Within HSE06 on r2SCAN geometries, Mn_Ga at the Ga core of the perfect 60° dislocation in GaAs (F4̄3m) (Burgers vector 1/2⟨110⟩, line along ⟨110⟩, glide plane (111), core structure: glide set, with a 5/7 ring and a single period, one defect per 16.0 Å of line) (remark: not checked against measurements) is found to have a most stable charge state at the dislocation core with the Fermi level at mid-gap of -1 e, a stable q (bulk site, E_F − E_V = E_g/2) of -1 e and an ε(0/-1) − E_VBM in the bulk of 0.09 eV.
B_i at the Si core of the Lomer edge dislocation in SiC (F4̄3m) (Burgers vector 1/2⟨110⟩, line along ⟨110⟩, glide plane (001), core structure: 5/7 ring, one defect per 12.3 Å of line) was studied in HSE06 on r2SCAN geometries (remark: not checked against measurements; the crystal between the cell's cores is strongly sheared), where its most stable charge state at the dislocation core with the Fermi level at mid-gap equals 1 e, its stable q (bulk site, E_F − E_V = E_g/2) equals 3 e, its +1/0 charge-state transition energy at the dislocation core, referenced to the bulk valence band edge equals 1.83 eV, its ε(+3/+2) − E_VBM in the bulk equals 1.39 eV and its ε(+2/+1) − E_VBM in the bulk equals 1.58 eV.